According to r2SCAN, Mg₁₄ZnGa (space group P6̄m2, No. 187) has a Fermi-level DOS projected onto Zn 3d orbitals (per eV per Zn atom) of 0.005, a Fermi-level DOS projected onto Ga 4s orbitals (per eV per Ga atom) of 0.072 and a Fermi-level DOS projected onto Ga 4p orbitals (per eV per Ga atom) of 0.51.
According to r2SCAN, SrAu5Si2Bi (space group P4/mmm) has an electronic density of states N(E_F) with SO coupling of 0.37 per eV per atom.
At the r2SCAN+rVV10 level, Cs₃GeSe₃ (space group C2/c, No. 15) shows an average QTAIM charge of Cs of 0.78 e, an average QTAIM charge of Ge of 0.78 e and an average QTAIM charge of Se of -1.04 e.
According to r2SCAN+U, GdBi3Cr4O12 (space group Pm) has a 5d-projected electron count per Gd site in the occupied bands of 1.2, a VBM-referenced center of mass of the occupied Gd 5d partial DOS of -3.88 eV, a 4f-projected electron count per Gd site in the occupied bands of 7.1, a VBM-referenced center of mass of the occupied Gd 4f partial DOS of -3.54 eV, a 6s-projected electron count per Bi site in the occupied bands of 1.8 and a VBM-referenced center of mass of the occupied Bi 6s partial DOS of -8.78 eV.
At the r2SCAN level, Mg₂RuIrP₂ (space group Ibam, No. 72) shows an abs. cross section per particle volume (small sphere in water, 400–700 nm) of 13 μm²/μm³ and an abs. cross section per particle volume (small sphere in water, 700–1350 nm) of 7.5 μm²/μm³.
At the r2SCAN+rVV10 level, HgGa₄Sb₄Se (space group R3m, No. 160) shows a C11 of 99.5 GPa, a C12 of 33.0 GPa, a C13 of 29.5 GPa, a C33 of 112 GPa, a C44 of 26.3 GPa and a C14 of -8.9 GPa.
According to r2SCAN, the 119Sn Mössbauer spectrum of MnPtSnO6 (space group P42nm) has a Sn isomer shift δ (vs. CaSnO₃ or SnO₂) of 0.15 mm/s, a nuclear quadrupole splitting of Sn of 0.57 mm/s, a tin electric field gradient (V_zz) of -6.16 ×10²¹ V/m² and a quadrupole asymmetry parameter for tin of 0.86.
At the r2SCAN+U+rVV10 level, (NH₄)₂MnF₆ (space group P6₃mc, No. 186) shows a manganese electric field gradient (V_zz) of 0.056 ×10²¹ V/m², a quadrupole asymmetry parameter for manganese of 0.00, a magnitude of C_Q(Mn) of 0.444 MHz and a highest ν_NQR(Mn) of 0.133 MHz.
At the r2SCAN level, ZrNb₅Ru₆ (space group P2/m, No. 10) shows a N(E_F) of 0.58 per eV per atom.
According to r2SCAN, Ag2Au4Al (space group Cmmm) has a N(E_F) of 0.24 per eV per atom.
At the r2SCAN+U level, Fe(SO4)F (space group P-1) shows a bulk modulus B_0 of 56 GPa.
According to r2SCAN, Hf₃CoSi₃ (space group C2/m, No. 12) has a Co-site μ_spin magnitude (incl. SOC) of 0.79 μB.